Calculated properties

Within r²SCAN, the Si_Y–v_Y complex in cubic yttrium oxide (space group Ia3̄, cubic) (remark: the host may rearrange around Si_Y–v_Y(+1)) is found to have an association energy (Si_Y[+1] + v_Y[0] -> (Si_Y-v_Y)[+1], positive if bound) of 1.38 eV.